Simulation summary

Calculations on the sodium silver scandium sulfide NaAg₃Sc₄S₈ [C2] with r2SCAN yield a V/N of 19.9 Å³ per atom. With r2SCAN, we obtain for the lithium platinum aluminum oxide Li₂PtAl₃O₆ [P6₃/mmc] a V/N of 8.8 Å³ per atom. Calculations on the calcium nickel oxide CaNi₂O₄ [Pnma] with r2SCAN yield a V/N of 9.7 Å³ per atom. Calculations on ordered CsHg₀.₅Cd₀.₅Br₃ [Fm3̄m] with r2SCAN yield a V/N of 34.6 Å³ per atom. Calculations on the silver magnesium tin selenide Ag₂MgSnSe₄ [I4̄] with r2SCAN yield a V/N of 27.4 Å³ per atom. With r2SCAN, we obtain for CuGeAsSe [R3m] a V/N of 21.8 Å³ per atom. With r2SCAN, we obtain for Tl₃TiAs₃O₁₂ [P2₁3] a V/N of 15.0 Å³ per atom. Calculations on Bi₂Sn₅Ni₆Hf₅Sc₂Ca₂Te₂ [I4̄m2] with r2SCAN yield a V/N of 21.7 Å³ per atom. With r2SCAN, we obtain for Ti2AlB2N2 [R-3m] a V/N of 8.8 Å³ per atom. With r2SCAN+rVV10, we obtain for ordered Sn₀.₅Si₀.₅Te [Cm] a V/N of 28.4 Å³ per atom. With PBEsol, we obtain for the calcium yttrium nickel hydride CaYNi₂H₆ [Fm3̄m] a V/N of 8.5 Å³ per atom. Calculations on the potassium dysprosium telluride KDyTe₂ [R3̄m] with r2SCAN+rVV10 yield a V/N of 34.8 Å³ per atom.